Simulation summary

[collision theory for hard spheres 5 Å across] gas-phase oxidative addition MoCp(CO)(NO) + HI → MoHCpI(CO)(NO) (remark: not checked against measurements; no saddle was found, and the real rate may be far lower; may be far slower at low pressure): log10 of the upper-bound bimolecular rate constant in cm³/(molecule·s) at 100 °C (high-pressure limit) = -9.6, log10 of the upper-bound bimolecular rate constant in cm³/(molecule·s) at 200 °C (high-pressure limit) = -9.6, log10 of the upper-bound bimolecular rate constant in cm³/(molecule·s) at 300 °C (high-pressure limit) = -9.5, log10 of the upper-bound bimolecular rate constant in cm³/(molecule·s) at 400 °C (high-pressure limit) = -9.5
[collision theory for hard spheres 5 Å across] gas-phase abstraction Ni(dmap)2 + OH → Ni(CH3N(CH3)CHCH(CH3)O)(dmap) + H2O, dmap: 1-dimethylamino-2-propoxide (remark: not checked against measurements; no saddle was found, and the real rate may be far lower): log10 of the upper-bound bimolecular rate constant in cm³/(molecule·s) at 100 °C (high-pressure limit) = -9.3, log10 of the upper-bound bimolecular rate constant in cm³/(molecule·s) at 200 °C (high-pressure limit) = -9.2, log10 of the upper-bound bimolecular rate constant in cm³/(molecule·s) at 300 °C (high-pressure limit) = -9.2, log10 of the upper-bound bimolecular rate constant in cm³/(molecule·s) at 400 °C (high-pressure limit) = -9.1
[collision-limit rate theory on ωB97M-V//ωB97X-D3(BJ)] HfI4 + SiCl2 → Hf(SiCl2I)I3 (insertion, gas phase) (remark: this method missed its lab check on rates; no saddle was found, and the real rate may be far lower; may be far slower at low pressure; the bond is only partly broken in the product): log10 of the upper-bound bimolecular rate constant in cm³/(molecule·s) at 100 °C (high-pressure limit) = -9.6, log10 of the upper-bound bimolecular rate constant in cm³/(molecule·s) at 200 °C (high-pressure limit) = -9.7, log10 of the upper-bound bimolecular rate constant in cm³/(molecule·s) at 300 °C (high-pressure limit) = -10.2, log10 of the upper-bound bimolecular rate constant in cm³/(molecule·s) at 400 °C (high-pressure limit) = -10.7
[collision-limit rate theory on CCSD(T)//ωB97X-D3(BJ)] gas-phase ligand-exchange reaction ScBr3 + Si2H6 → ScHBr2 + SiH3SiH2Br (remark: not checked against measurements; no saddle was found, and the real rate may be far lower): log10 of the upper-bound bimolecular rate constant in cm³/(molecule·s) at 100 °C (high-pressure limit) = -28.1, log10 of the upper-bound bimolecular rate constant in cm³/(molecule·s) at 200 °C (high-pressure limit) = -23.8, log10 of the upper-bound bimolecular rate constant in cm³/(molecule·s) at 300 °C (high-pressure limit) = -20.9, log10 of the upper-bound bimolecular rate constant in cm³/(molecule·s) at 400 °C (high-pressure limit) = -18.9
[collision-limit rate theory on r2SCAN-D4//ωB97X-D3(BJ)] gas-phase ligand-exchange reaction NbF5 + AlI3 → NbF4I + AlFI2 (remark: not checked against measurements; no saddle was found, and the real rate may be far lower): log10 of the upper-bound bimolecular rate constant in cm³/(molecule·s) at 100 °C (high-pressure limit) = -9.9, log10 of the upper-bound bimolecular rate constant in cm³/(molecule·s) at 200 °C (high-pressure limit) = -9.8, log10 of the upper-bound bimolecular rate constant in cm³/(molecule·s) at 300 °C (high-pressure limit) = -9.7, log10 of the upper-bound bimolecular rate constant in cm³/(molecule·s) at 400 °C (high-pressure limit) = -9.7
[collision-limit rate theory on PW6B95-D3(BJ)//ωB97X-D3(BJ)] bimolecular oxidative-addition reaction between RhCl(CO)2(g) and SiH2Cl2(g) producing RhH(SiHCl2)Cl(CO)2(g) (remark: the same calculation in ωB97M-V missed its lab check on rates; no saddle was found, and the real rate may be far lower; may be far slower at low pressure): log10 of the upper-bound bimolecular rate constant in cm³/(molecule·s) at 100 °C (high-pressure limit) = -9.6, log10 of the upper-bound bimolecular rate constant in cm³/(molecule·s) at 200 °C (high-pressure limit) = -9.5, log10 of the upper-bound bimolecular rate constant in cm³/(molecule·s) at 300 °C (high-pressure limit) = -9.5, log10 of the upper-bound bimolecular rate constant in cm³/(molecule·s) at 400 °C (high-pressure limit) = -9.5
[collision-limit rate theory on PW6B95-D3(BJ)//ωB97X-D3(BJ)] gas-phase ligand-exchange reaction HfF4 + BH3 → HfHF3 + BH2F (remark: not checked against measurements; no saddle was found, and the real rate may be far lower): log10 of the upper-bound bimolecular rate constant in cm³/(molecule·s) at 100 °C (high-pressure limit) = -16.6, log10 of the upper-bound bimolecular rate constant in cm³/(molecule·s) at 200 °C (high-pressure limit) = -14.8, log10 of the upper-bound bimolecular rate constant in cm³/(molecule·s) at 300 °C (high-pressure limit) = -13.6, log10 of the upper-bound bimolecular rate constant in cm³/(molecule·s) at 400 °C (high-pressure limit) = -12.7
[collision-limit rate theory on ωB97M-V//ωB97X-D3(BJ)] the gas-phase ligand exchange ScCp2Cl + AlH3 → ScHCp2 + AlH2Cl (remark: not checked against measurements; no saddle was found, and the real rate may be far lower; the pair may be trapped as a complex): log10 of the upper-bound bimolecular rate constant in cm³/(molecule·s) at 100 °C (high-pressure limit) = -15.9, log10 of the upper-bound bimolecular rate constant in cm³/(molecule·s) at 200 °C (high-pressure limit) = -14.3, log10 of the upper-bound bimolecular rate constant in cm³/(molecule·s) at 300 °C (high-pressure limit) = -13.3, log10 of the upper-bound bimolecular rate constant in cm³/(molecule·s) at 400 °C (high-pressure limit) = -12.6